Calculated properties

Q: What does r2SCAN+rVV10 give for the etch step (*O)3Si(OCH3) + H2O(g) → (*O)2Si(OCH3)(OH) + *OH (H2O breaking the Si-O back bond) on SiO₂(101) surface in the α-cristobalite phase with a silanol number of 4.9 OH/nm² (single silanols) (A_cell = 1.63 nm²) (remark: charges from the smooth valence density)?
A: The Bader charge of the reacting Si atom at the transition state is 3.24 e and the Bader charge of the reacting H atom at the transition state is 0.68 e.